First-principles data

formula & space group & case & functional & remark & result \\
\hline
aqueous conversion of [Bi(H3SiO4)(OH)(H2O)5]⁺ (distorted pentagonal bipyramidal, singlet, ligand bound by 1 O, protonated at O ×3) to [Bi(H3SiO4)(OH)(H2O)3]⁺ (square pyramidal, singlet, ligand bound by 1 O, protonated at O ×3) & - & balanced by liquid water; ligand, in any protonation state: silicate & PBE0-D3(BJ)/SMD//B3LYP-D4 with no outer waters & not checked against measurements & standard free energy change ΔG° at 25 °C -18.6 kJ/mol \\
cleavage of the Si–C bond in Si(OH)$_{3}$-CH$_{3}$, a molecular model of low-k organosilicate glass, by aqueous HF & - & 1 further explicit water, etchant at 1 mol/L, associative path & ωB97M-V/C-PCM//B3LYP-D4 & this method missed its lab check; the change with temperature is unreliable & log₁₀(k$_{TST}$/s⁻¹) per bond (80 °C, [etchant] = 1 M) -17.7 \\
reaction Ir(CH2CHCHCH2)(Cp)* + O* → Ir(CH2CHCHCH)(Cp)* + OH* on Ir(100) & - & - & r2SCAN+rVV10//rev-vdW-DF2 & this method puts whole depositions too far uphill & ΔE$_{rxn}$ (species adsorbed separately) -4.12 eV \\
amorphous HfO$_{2}$ layer between (110)-oriented tungsten electrodes with an additional 6.2 oxygen atoms per square nanometre & - & O atom (bonded to 2 Hf at 2.10 to 2.25 Å and 2 W at 2.14 to 2.28 Å; 2.9 Å from the defect's centre; 1.7 Å into the amorphous HfO2 from the electrode's outer plane) at interstitial H (1.2 Å outside the electrode's outer plane) in a stack & LAK ΔSCF on r2SCAN geometries & atoms' shifts narrowly missed their lab check; one small model of the interface; the stack has a lower, rebuilt form; the oxide's binding energies are probably too high & Fermi-level-referenced O 1s binding energy (calibrated with one measured line) 530.92 eV \\
interstitial oxygen near the interface between amorphous Al$_{2}$O$_{3}$ and bixbyite In$_{2}$O$_{3}$(001) & - & 2.7 Å into the amorphous Al2O3 from interface 2, bonded to 1 Al + 1 In + 1 O at charge +2, bonded to 2 Al + 2 In at charge -2 & r2SCAN & one site in one model; a metastable level in HSE06; the glass itself may hold the carrier; its depth differs with its charge; the same calculation in HSE06 missed its lab check & +1/0 ionization level above the VBM of bixbyite In$_{2}$O$_{3}$ 0.48 eV \\
ordered AlSb$_{0.5}$As$_{0.5}$ & P-4m2, tetragonal & As-site Cl (Cl$_{As}$), an ordered alloy, with the pure elements as reservoirs & rev-vdW-DF2 with HSE06 band edges & not checked against measurements & defect formation enthalpy with the Fermi energy at midgap 0.55 eV; favored charge state for the Fermi level at the gap center 0.00 e \\
methylated silica glass (SiCOH) with three Si atoms per methyl group (simulation cell Si$_{30}$C$_{10}$O$_{55}$H$_{30}$) & - & reaction Si-CH3 + CH3OH → Si-OCH3 + CH4 of one molecule with one Si-CH3 bond, at one 1.84 Å bond picked for a low transition state, with the attacked Si bonded to 3 O and 1 C, and the leaving C to 3 H and 1 Si at angles of 110°, 111° and 112° to the bond & r2SCAN+rVV10 & the glass is a bond-switching model & zero-point energy correction to the pre-reaction complex energy (relative to the free gas and the empty glass) 0.04 eV; ZPE correction to the barrier measured from the separated reactants (free gas and empty glass) -0.07 eV; zero-point energy correction to the energy of reaction (from the gas-phase molecule and the empty glass, with the by-product released as free gas) -0.01 eV \\
second transition state in the aqueous cleavage of the Si-O bond of SiF3-OAl(OH)2(H2O) (a cluster model of a silicate of Al) by water & - & 3 further explicit waters, in pure water, associative path; at this point: H transfer & ωB97M-V/SMD//B3LYP-D4 & - & Si-O Wiberg bond order (bond to the leaving group) 0.63; IAO atomic charge at the Si centre 2.01 e; leaving-oxygen IAO charge -0.96 e \\
amorphous In2O3 & - & In atom (bonded to 5 O; 3.08 Å from the defect) at interstitial H (charge -1; as H on metal; nearest metals In at 1.8 Å, In at 2.0 Å, In at 2.9 Å, In at 3.1 Å and In at 3.1 Å) & LAK on r2SCAN geometries & such values missed their lab check, which had only other elements; a learned potential made the glass; usually not the lowest form at this charge; includes a lasting rearrangement of the glass & nuclear quadrupole interaction constant C_Q(¹¹⁵In) 270 MHz \\
α-cristobalite SiO$_{2}$(101) with a single-silanol density of 4.9 nm⁻² & - & band of the O-H stretch of hydrogen-bonded OH bonded to Si (the lower in wavenumber of 2 such; one mode per cell) at the reacting site after the step O-H* + SiMe3(NC4H8) → O-SiMe2(NC4H8)* + CH4, 1.6 nm² cell & PBEsol & not checked against measurements; the product may have lower forms & infrared intensity I$_{⊥}$ (per cell, field perpendicular to the surface plane) 1400 km/mol \\
amorphous In-Ga-Zn oxide (In:Ga:Zn = 2:3:1) & - & Ga atom (bonded to 4 O at 1.81 to 1.92 Å) (the higher in coupling of 2 such), defect-free, quenched sample 8 & HSE06 on r2SCAN geometries & such values missed their lab check; a learned potential made the glass & gallium-71 quadrupolar coupling C_Q 34.7 MHz \\
F_O in low-density a-InGaZnO$_{4}$ (5.24 g/cm³) & - & mean over sites & HSE06 & a learned potential made the glass; not checked against measurements; a lower hop is often missed; one hop doesn't show how mobile it is & minimum E$_{a}$ for a single F hop (q = +1) 1.28 eV \\
hexagonal lanthanum oxide & P-3m1, trigonal & complex of La-site Hf and O-site F (Hf$_{La}$–F$_{O}$), in its lowest form at each charge & DD-r2SCAN & the supercell may bias an open shell's anisotropy; not checked against measurements & lowest eigenvalue of the elastic dipole tensor in charge state -1, with the Fermi level at the VBM (positive for lattice expansion) -2.7 eV; middle eigenvalue of the elastic dipole tensor, charge state -1, E$_{F}$ at the valence band maximum (positive for lattice expansion) 1.9 eV; largest eigenvalue of the defect force-dipole tensor at charge -1, with the Fermi level at the valence band edge (positive when the defect expands the lattice) 6.8 eV \\
system of one Ar atom and an unsupported 1H-MoSe$_{2}$ monolayer with one vacant Se site in its upper face & - & - & transition-state theory on rev-vdW-DF2 on r2SCAN+rVV10 geometries & not checked against measurements; bonds of the sheet break open; new bonds form within the sheet; rough, by a factor of ten or more; no tunnelling & decadic logarithm of the sheet penetration rate (s⁻¹ per opening, from free gas at 1 bar, 25 °C) -127.6; decadic logarithm of the sheet penetration rate (s⁻¹ per opening, from free gas at 1 bar, 400 °C) -53.2 \\
zinc blende gallium arsenide & F-43m, cubic & complex of a missing As atom and As-site Si (v$_{As}$–Si$_{As}$), net spin 0 μB at charge 0 and 1 μB at charge -1 & DD-r2SCAN & one charge is never the lowest (negative U) & (0/−1) defect level above the top of the valence band 1.06 eV; (0/−1) defect level below the bottom of the conduction band 0.29 eV \\
CdTe (F-43m) at a substitutional Al doping level of 2.3×10²⁰ cm⁻³ (Cd-site dopant fraction x = 1.56%) & - & periodic array of neutral dopants, at the undoped r2SCAN+rVV10 lattice, no spin-orbit coupling & TASK on r2SCAN geometries & the same calculation in HSE06 missed its lab check & shift of the absorption onset to higher energy on filling the rigid bands of the undoped host with as many electrons 0.731 eV; rigid-band electron optical effective mass of the undoped host at equal carrier density 0.298 mₑ; unscreened ħω_p (undoped host, rigid bands, same electron concentration) 1.02 eV \\